Computed values

Q: What does PBEsol give for ZrAu5Sb in P4/mmm (on the lattice of ZrPt5Sb)?
A: The basal-plane resistivity due to electron-phonon scattering at 300 K is 16.42 μΩ cm, the e-ph resistivity at 300 K (I ∥ c) is 30.87 μΩ cm, the electron-phonon coupling strength λ is 0.389 and the mean free path le of conduction electrons at 300 K is 7.490 nm.

Q: What does PBEsol give for WMo2 in P4/nmm (on the lattice of TaMo2)?
A: The basal-plane resistivity due to electron-phonon scattering at 300 K is 6.823 μΩ cm, the e-ph resistivity at 300 K (I ∥ c) is 7.460 μΩ cm, the electron-phonon coupling strength λ is 0.400 and the mean free path le of conduction electrons at 300 K is 11.61 nm.

Q: What does r2SCAN give for BaCaGa in I4mm?
A: The basal-plane resistivity due to electron-phonon scattering at 300 K is 39.79 μΩ cm, the e-ph resistivity at 300 K (I ∥ c) is 71.55 μΩ cm, the electron-phonon coupling strength λ is 0.438 and the mean free path le of conduction electrons at 300 K is 4.823 nm.

Q: What does r2SCAN give for GaNi2Y in R-3m?
A: The basal-plane resistivity due to electron-phonon scattering at 300 K is 10.85 μΩ cm, the e-ph resistivity at 300 K (I ∥ c) is 28.77 μΩ cm, the electron-phonon coupling strength λ is 0.407 and the mean free path le of conduction electrons at 300 K is 6.893 nm.

Task: estimate the r2SCAN result for PdAuAgCu in P4mm.
Answer: basal-plane resistivity due to electron-phonon scattering at 300 K 2.394 μΩ cm, e-ph resistivity at 300 K (I ∥ c) 2.226 μΩ cm, electron-phonon coupling strength λ 0.105 and mean free path le of conduction electrons at 300 K 50.41 nm

Task: estimate the r2SCAN result for Mo3Nb2N5 in P-6m2.
Answer: basal-plane resistivity due to electron-phonon scattering at 300 K 58.95 μΩ cm, e-ph resistivity at 300 K (I ∥ c) 91.70 μΩ cm, electron-phonon coupling strength λ 1.189 and mean free path le of conduction electrons at 300 K 2.246 nm

Q: What does r2SCAN give for NiCo2Si2 in P3m1 (on the lattice of NiCo2Ge2)?
A: The basal-plane resistivity due to electron-phonon scattering at 300 K is 19.43 μΩ cm, the e-ph resistivity at 300 K (I ∥ c) is 35.30 μΩ cm, the electron-phonon coupling strength λ is 0.304 and the mean free path le of conduction electrons at 300 K is 5.422 nm.

Q: What does r2SCAN give for PtMg2SrGe in I4mm?
A: The basal-plane resistivity due to electron-phonon scattering at 300 K is 29.82 μΩ cm, the e-ph resistivity at 300 K (I ∥ c) is 7.770 μΩ cm, the electron-phonon coupling strength λ is 0.285 and the mean free path le of conduction electrons at 300 K is 12.73 nm.

Q: What does PBEsol give for rock-salt HfN in Fm-3m (+1% biaxial strain in the (111) plane)?
A: The basal-plane resistivity due to electron-phonon scattering at 300 K is 11.65 μΩ cm, the e-ph resistivity at 300 K (I ∥ c) is 11.73 μΩ cm, the electron-phonon coupling strength λ is 0.730 and the mean free path le of conduction electrons at 300 K is 5.824 nm.
As measured, unstrained HfN (cubic, Fm-3m) has a resistivity of 33 μΩ cm (298 K). As measured, unstrained HfN (fcc, Fm-3m) has a resistivity of 33 μΩ cm.

Q: What does PBEsol give for Ta3W2 in I4/mmm (on the lattice of Ta3Nb2)?
A: The basal-plane resistivity due to electron-phonon scattering at 300 K is 9.859 μΩ cm, the e-ph resistivity at 300 K (I ∥ c) is 15.36 μΩ cm, the electron-phonon coupling strength λ is 0.542 and the mean free path le of conduction electrons at 300 K is 6.994 nm.
As measured, unstrained Ta0.6W0.4 (alloy, Im-3m) has a resistivity of 31 μΩ cm (polycrystal, powder metallurgy, read from smoothed curve).

Q: What does PBEsol give for body-centered cubic vanadium (+1.5% strain along [111], no Poisson relaxation)?
A: The basal-plane resistivity due to electron-phonon scattering at 300 K is 26.00 μΩ cm, the e-ph resistivity at 300 K (I ∥ c) is 25.75 μΩ cm, the electron-phonon coupling strength λ is 1.682 and the mean free path le of conduction electrons at 300 K is 1.512 nm.
As measured, unstrained V (Im-3m) has an electron–phonon coupling constant of 0.6 (empirical, from tunnelling, Tc and specific heat). As measured, unstrained V (bcc, Im-3m) has a resistivity of 19.5 μΩ cm (293 K) and a resistivity of 19.6 μΩ cm (293 K).

Q: What does r2SCAN give for Ti4CuInN2 in P-6m2?
A: The basal-plane resistivity due to electron-phonon scattering at 300 K is 49.59 μΩ cm, the e-ph resistivity at 300 K (I ∥ c) is 117.7 μΩ cm, the electron-phonon coupling strength λ is 0.595 and the mean free path le of conduction electrons at 300 K is 3.552 nm.

Task: estimate the r2SCAN result for Al3PdHf2 in R-3m.
Answer: basal-plane resistivity due to electron-phonon scattering at 300 K 32.81 μΩ cm, e-ph resistivity at 300 K (I ∥ c) 21.27 μΩ cm, electron-phonon coupling strength λ 0.327 and mean free path le of conduction electrons at 300 K 5.820 nm

Q: What does PBEsol give for AgPdCa2P2 in P-6m2 (at the lattice parameters of Ca2PdCuP2)?
A: The basal-plane resistivity due to electron-phonon scattering at 300 K is 9.331 μΩ cm, the electron-phonon coupling strength λ is 0.230 and the mean free path le of conduction electrons at 300 K is 20.27 nm.

Task: estimate the PBEsol result for AlB2-type scandium diboride in P6/mmm.
Answer: basal-plane resistivity due to electron-phonon scattering at 300 K 7.240 μΩ cm, electron-phonon coupling strength λ 0.296 and mean free path le of conduction electrons at 300 K 14.20 nm
Measurements on ScB2 (P6/mmm) find a resistivity of 55 μΩ cm.

Q: What does r2SCAN give for palladium in Fm-3m (biaxial ε∥ = +0.75%, (111) plane)?
A: The basal-plane resistivity due to electron-phonon scattering at 300 K is 9.960 μΩ cm, the e-ph resistivity at 300 K (I ∥ c) is 9.556 μΩ cm, the electron-phonon coupling strength λ is 0.398 and the mean free path le of conduction electrons at 300 K is 7.546 nm.
In the lab, unstrained Pd (Fm-3m) shows a resistivity of 10.5 μΩ cm (electrical conductivity). In the lab, unstrained Pd (fcc, Fm-3m) shows a resistivity of 10.8 μΩ cm (273 K).